Cs6BiTe (space group Amm2) was studied in rev-vdW-DF2, where its crystal density equals 3.44 g/cm^3, its energy above the convex hull of competing phases equals 78 meV per atom and its DOS at the Fermi level equals 0.49 per eV per atom.

L10 PdCd was studied in PBEsol, where its crystal density equals 11.03 g/cm^3 and its DOS at the Fermi level equals 0.24 per eV per atom.

ThGeSb (space group P4/nmm) was studied in r²SCAN, where its crystal density equals 8.64 g/cm^3, its energy above the convex hull of competing phases equals 167 meV per atom, its cohesive energy Ec equals 4.77 eV atom⁻¹ and its DOS at the Fermi level equals 0.51 per eV per atom.

Within r²SCAN, Al6 La1 Sr1 (space group P4/nmm) is found to have a crystal density of 3.51 g/cm^3, an energy above the convex hull of competing phases of 43 meV per atom, a cohesive energy Ec of 3.74 eV atom⁻¹ and a DOS at the Fermi level of 0.33 per eV per atom.

Within r²SCAN, K2 O9 Si4 (space group P3̄) is found to have a crystal density of 2.30 g/cm^3, an energy above the convex hull of competing phases of 21 meV per atom and a cohesive energy Ec of 5.90 eV atom⁻¹. As measured, K2 O9 Si4 (amorphous) has a density of 2.387 g/cm³.

PdSeO4 (space group C2/c) was studied in r²SCAN, where its crystal density equals 4.48 g/cm^3, its energy above the convex hull of competing phases equals 82 meV per atom and its cohesive energy Ec equals 3.53 eV atom⁻¹.

Within PBE, Au1 Ba2 (space group P3̄m1) is found to have a crystal density of 5.17 g/cm^3, a cohesive energy Ec of 2.81 eV atom⁻¹ and a DOS at the Fermi level of 0.83 per eV per atom.

Within r²SCAN, C3 Mo2 Tm2 (space group C2/m) is found to have a crystal density of 9.37 g/cm^3, an energy above the convex hull of competing phases of 36 meV per atom and a DOS at the Fermi level of 0.33 per eV per atom.

Sr2MnFeO6 (space group P3m1) was studied in r²SCAN+U, where its crystal density equals 5.35 g/cm^3 and its energy above the convex hull of competing phases equals 25 meV per atom.

Hf1 Ni2 Pu1 (space group Amm2) was studied in r²SCAN, where its crystal density equals 12.83 g/cm^3, its energy above the convex hull of competing phases equals 87 meV per atom, its cohesive energy Ec equals 5.02 eV atom⁻¹ and its DOS at the Fermi level equals 0.73 per eV per atom.

Within r²SCAN+rVV10, Sb1 V1 Zr1 (space group P4/nmm) is found to have a crystal density of 7.62 g/cm^3, a cohesive energy Ec of 5.12 eV atom⁻¹ and a DOS at the Fermi level of 0.67 per eV per atom.

ReB2-type WB₂ was studied in r²SCAN, where its crystal density equals 11.91 g/cm^3, its energy above the convex hull of competing phases equals -37 meV per atom and its DOS at the Fermi level equals 0.10 per eV per atom. Experimentally, WB2 (hexagonal) has a density of 12.75 g/cm³.